Computed values

Within PET-OMAD-S (machine-learned potential), CuSc2Si2 (P4/mbm) is found to have an average volume per atom of 16.1 Å^3/atom. AgBeCuGeS4 (I-4) (in the unit cell of BeCuAgGeSe4) was studied in HSE06, where its calculated Eg (direct) equals 1.376 eV. In3Zr (Fmmm) was studied in r2SCAN, where its calculated bandgap energy equals 0.00 eV. AgSeTl (Pnma) (in the unit cell of AgTlTe) was studied in mTASK, where its calculated Eg (direct) equals 0.525 eV.